ThGeSe in I4/mmm
functional: optB86b-vdW
DOS near E$_F$ (about ±0.4 eV): 0.235 states/eV per atom

cubic HfPtSi in F$\bar{4}$3m
functional: PBEsol
remark: without LO-TO splitting
maximum zone-center phonon frequency (no LO-TO splitting): 264 cm^-1

monoclinic MgZnPbSnTe$_4$ in P2/m
functional: PBEsol
VRH shear modulus G: 22.12 GPa
isotropic Young's modulus in the Voigt–Reuss–Hill (VRH) scheme: 57.78 GPa
VRH Poisson's ratio: 0.306
longitudinal wave velocity of the polycrystalline aggregate: 3.406 km s⁻¹
polycrystalline transverse sound velocity: 1.800 km s⁻¹
Debye temperature (elastic): 196.9 K

NaLiCuPS4 in I-4
functional: PET-OMAD-S+D3(BJ) (machine-learned potential)
remark: doubtful: it relaxed to a cell whose proportions differ from the given one's by over 8%
ΔH$_f$: -0.8 eV/atom

orthorhombic W$_2$V$_3$ in Fmmm
functional: PBEsol
lowest ω$_{opt}$(Γ) (< 0 if imaginary): 87.37 cm^-1

monoclinic InGa$_2$BAs$_2$P$_2$ in Cm
functional: PBEsol
longitudinal wave velocity of the polycrystalline aggregate: 5.440 km s⁻¹
polycrystalline transverse sound velocity: 3.143 km s⁻¹
Debye temperature (elastic): 381.7 K

KTlInTaSe4 in I222
functional: PBEsol
electron band mass: 0.99 mₑ

Pb5ZnS3Se3 in R3
functional: r2SCAN+rVV10+SOC
ΔH$_f$: -0.4 eV/atom